When the F_O defect in a-Ga-Zn-O (Ga/Zn = 2/1) (mean over 7 sites with 2 Ga + 1 Zn around the replaced O) is calculated with hybrid DFT (HSE06) (remark: a learned potential made the glass; not checked against measurements), the Fermi level, counted upwards from the conduction band minimum, at which the ion takes two electrons and parts into a neutral O vacancy and a distant ion (charge +1) is 0.06 eV. When the F_O defect in amorphous InGaZnO₄ (at an O site originally bonded to Ga at 1.84 Å, Ga at 1.88 Å, Zn at 2.03 Å) is calculated with hybrid DFT (HSE06) (remark: a learned potential made the glass; not checked against measurements; one site in one model; includes a lasting rearrangement of the glass), the Fermi level, counted upwards from the conduction band minimum, at which the ion takes two electrons and parts into a neutral O vacancy and a distant ion (charge +1) is 0.41 eV. We ran HISS on the F_O defect in a-Ga-Zn-O (Ga/Zn = 1/5) (at an O site originally bonded to Zn at 1.82 Å, Zn at 2.05 Å, Zn at 2.12 Å, Zn at 2.18 Å) (remark: a learned potential made the glass; not checked against measurements; one site in one model) and found that its Fermi level, counted upwards from the conduction band minimum, at which the ion takes two electrons and parts into a neutral O vacancy and a distant ion (charge +1) is -0.06 eV. When the F_O defect in a-In-Zn-O (In/Zn = 1/5) (at an O site originally bonded to Zn at 1.94 Å, Zn at 1.94 Å, Zn at 2.03 Å, Zn at 2.14 Å) is calculated with DFT (r2SCAN) (remark: a learned potential made the glass; not checked against measurements; one site in one model), the Fermi level, counted upwards from the conduction band minimum, at which the ion takes two electrons and parts into a neutral O vacancy and a distant ion (charge +1) is 0.94 eV. When the Cl_O defect in amorphous Ga₂O₃ (at an O site originally bonded to Ga at 1.86 Å, Ga at 1.94 Å, Ga at 2.05 Å, Ga at 2.08 Å) is calculated with DD-PBE0 (remark: a learned potential made the glass; not checked against measurements; one site in one model; includes a lasting rearrangement of the glass; a lower form of another sort isn't counted), the Fermi level, counted upwards from the conduction band minimum, at which the ion takes two electrons and parts into a neutral O vacancy and a distant ion (charge +1) is -0.97 eV. When F on O's site in amorphous In-Zn oxide (In:Zn = 1:3) (at an O site originally bonded to Zn at 2.02 Å, In at 2.11 Å, In at 2.11 Å, In at 2.45 Å) is calculated with DD-PBE0 (remark: a learned potential made the glass; not checked against measurements; one site in one model), the Fermi level, counted upwards from the conduction band minimum, at which the ion takes two electrons and parts into a neutral O vacancy and a distant ion (charge +1) is 0.71 eV. When the Cl_O defect in a-In-Ga-O (In/Ga = 1/1) (at an O site originally bonded to Ga at 1.98 Å, Ga at 2.04 Å, In at 2.16 Å, In at 2.54 Å) is calculated with HISS (remark: a learned potential made the glass; not checked against measurements; one site in one model), the Fermi level, counted upwards from the conduction band minimum, at which the ion takes two electrons and parts into a neutral O vacancy and a distant ion (charge +1) is 1.07 eV. We ran hybrid DFT (HSE06) on the O-site Cl dopant in amorphous InGaZnO (In/Ga/Zn = 10/1/1) (at an O site originally bonded to In at 2.01 Å, In at 2.12 Å, In at 2.14 Å) (remark: a learned potential made the glass; not checked against measurements; one site in one model; includes a lasting rearrangement of the glass) and found that its Fermi level, counted upwards from the conduction band minimum, at which the ion takes two electrons and parts into a neutral O vacancy and a distant ion (charge +1) is 0.52 eV. We ran HISS on Cl on O's site in amorphous In-Ga-Zn oxide (In:Ga:Zn = 3:1:1) (at an O site originally bonded to Ga at 1.85 Å, Ga at 1.95 Å, In at 2.16 Å) (remark: a learned potential made the glass; not checked against measurements; one site in one model) and found that its Fermi level, counted upwards from the conduction band minimum, at which the ion takes two electrons and parts into a neutral O vacancy and a distant ion (charge +1) is 0.97 eV. When the F_O defect in a-In-Zn-O (In/Zn = 2/1) (at an O site originally bonded to Zn at 1.98 Å, In at 2.12 Å, In at 2.12 Å, In at 2.59 Å) is calculated with HSE06 (relaxed in HSE06) (remark: a learned potential made the glass; not checked against measurements; one site in one model), the Fermi level, counted upwards from the conduction band minimum, at which the ion takes two electrons and parts into a neutral O vacancy and a distant ion (charge +1) is 1.32 eV. When the O-site F dopant in amorphous InGaZnO (In/Ga/Zn = 5/1/3) (at an O site originally bonded to Zn at 1.91 Å, Zn at 1.98 Å, In at 2.16 Å, In at 2.23 Å) is calculated with HISS (remark: a learned potential made the glass; not checked against measurements; one site in one model), the Fermi level, counted upwards from the conduction band minimum, at which the ion takes two electrons and parts into a neutral O vacancy and a distant ion (charge +1) is 0.38 eV. We ran hybrid DFT (HSE06) on the F_O defect in a-Ga-Zn-O (Ga/Zn = 5/1) (mean over 4 sites with 2 Ga + 1 Zn around the replaced O) (remark: a learned potential made the glass; not checked against measurements) and found that its Fermi level, counted upwards from the conduction band minimum, at which the ion takes two electrons and parts into a neutral O vacancy and a distant ion (charge +1) is -0.14 eV.